{"compound": "a-HfO2 with an OH site density of 6.7 sites/nm²", "system": "reaction O-[C3H9Si]* + InCp → O-In* + [C3H9Si]C5H5 (InCp = (cyclopentadienyl)indium) at a full inhibitor layer of (dimethylamino)trimethylsilane (bound by SiMe3(NMe2) + H* → SiC3H9* + C2H7N; 2.5 per nm²), less one molecule per cell,, supercell area of 1.19 nm²", "method": "HSE06-D3(BJ)//r2SCAN+rVV10", "remark": "not checked against measurements; one patch of a glass that a learned potential made", "transition-state energy (relative to the separated reactants) [eV]": 1.91, "activation barrier (from the adsorbed state) [eV]": 2.82, "reaction energy (from the separated reactants to the adsorbed products) [eV]": 0.84, "reaction energy (from the separated reactants to the separated products) [eV]": 1.55}
{"compound": "bare TiN(100)", "system": "reaction [C4H10Si]H* + MoCl5 → [C4H10Si]MoCl4* + HCl at a full inhibitor layer of butylsilane (bound by SiH3(nBu) → SiC4H11* + ½ H2; 5.6 per nm²), less one molecule per cell,, 1.78 nm² cell, gas at 10 Pa", "method": "transition-state theory on optB88-vdW//r2SCAN+rVV10", "remark": "not checked against measurements; a lower path may exist; from a constrained structure, not a true saddle; other bonds change too; the adsorbed precursor is ionized, so this holds only at about one per cell; the true top may be higher; with estimated vibrations", "Arrhenius activation energy of the reaction from the adsorbed state (400 °C) [eV]": 3.28, "log10 of the rate constant of the reaction from the adsorbed state in s⁻¹ (400 °C)": -13.8}
{"compound": "amorphous WO3, OH coverage 4.1 nm⁻² (native WOx model)", "system": "reaction Mo(PhEt)2 → Mo(PhEt)* + PhEt (Mo(PhEt)2 = bis(ethylbenzene)molybdenum), supercell area of 1.46 nm²", "method": "HSE06-D3(BJ)//r2SCAN+rVV10", "remark": "r2SCAN+rVV10 missed its lab check on barriers; a lower path may exist; an electron probably moves on adsorption; from a constrained structure, not a true saddle; its electronic state is in doubt; one patch of a glass that a learned potential made; the adsorbed molecule is an ion", "activation barrier (from the adsorbed state) [eV]": 0.87}
{"compound": "a-SiO2 with an OH site density of 4.1 sites/nm²", "system": "reaction Ir(MeCp)(chd) → Ir(MeCp)* + chd (Ir(MeCp)(chd) = (1,3-cyclohexadiene)(methylcyclopentadienyl)iridium), 1.45 nm² surface unit cell, gas-phase pressure of 10 Pa", "method": "transition-state theory on rev-vdW-DF2//r2SCAN+rVV10", "remark": "this method missed its lab check on sticking probabilities; one patch of a glass that a learned potential made; the adsorbed product is no minimum; the products lie above the transition state; the slab has a lower form; with estimated vibrations", "log10 of the net rate per site in s⁻¹, ignoring competing reactions (150 °C)": -32.5, "log10 of the net rate per site in s⁻¹, ignoring competing reactions (250 °C)": -25.5, "log10 of the net rate per site in s⁻¹, ignoring competing reactions (350 °C)": -20.8, "log10 of the net rate per site in s⁻¹, ignoring competing reactions (450 °C)": -17.4}
{"compound": "clean copper (111) surface", "system": "HfCl4 adsorbed on a full inhibitor layer of 1,2-ethanedithiol (bound by ethanedithiol → C2H5S2* + ½ H2; 6.1 per nm²), less one molecule per cell,, supercell area of 1.48 nm²", "method": "transition-state theory on r2SCAN+rVV10", "remark": "not checked against measurements; the reference layer relaxed to a lower form; with estimated vibrations", "Arrhenius activation energy of molecular desorption (250 °C) [eV]": 1.19, "log10 of the prefactor of molecular desorption in s⁻¹ (250 °C)": 16.8, "log10 of the rate constant of molecular desorption in s⁻¹ (150 °C)": 2.7, "log10 of the rate constant of molecular desorption in s⁻¹ (250 °C)": 5.4, "log10 of the rate constant of molecular desorption in s⁻¹ (350 °C)": 7.2}
{"compound": "clean ruthenium (0001) surface", "system": "reaction Ru(tmm)(CO)3 → Ru(tmm)(CO)2* + CO* (Ru(tmm)(CO)3 = tricarbonyl(trimethylenemethane)ruthenium) at a full inhibitor layer of dichlorodimethylsilane (bound by SiMe2Cl2 → SiC2H5Cl2* + ½ H2; 2.5 per nm²), less one molecule per cell,, supercell area of 1.57 nm²", "method": "r2SCAN+rVV10", "remark": "not checked against measurements; the inhibitors move aside, over an unknown barrier", "transition-state energy (relative to the separated reactants) [eV]": -3.99, "shift of the transition-state energy by the inhibitor (inhibited less uninhibited surface, each at its best site) [eV]": -0.05, "reaction energy (from the separated reactants to the adsorbed products) [eV]": -4.12}
{"compound": "clean tungsten (110) surface", "system": "reaction SiH2(NEt2)2 → SiH(NEt2)2* + H* (SiH2(NEt2)2 = bis(diethylamino)silane) at a full inhibitor layer of aniline (bound by aniline → C6H6N* + ½ H2; 2.7 per nm²), supercell area of 1.48 nm²", "method": "r2SCAN+rVV10", "remark": "not checked against measurements; the top may be a constrained point on the way into the layer", "transition-state energy (relative to the separated reactants) [eV]": -0.34, "shift of the transition-state energy by the inhibitor (inhibited less uninhibited surface, each at its best site) [eV]": 3.62}
{"compound": "amorphous MoO3 with 4.1 OH per nm² (a model of molybdenum's native oxide)", "system": "tetrakis(dimethylamido)hafnium adsorbed on a full inhibitor layer of bis(dimethylamino)dimethylsilane (bound by SiMe2(NMe2)2 + H* → SiC4H12N* + C2H7N; 2.0 per nm²), 1.46 nm² cell", "method": "HSE06-D3(BJ)//r2SCAN+rVV10", "remark": "not checked against measurements; includes a rearrangement of the surface; one patch of a glass that a learned potential made", "molecular adsorption energy (negative if bound) [eV]": -1.21}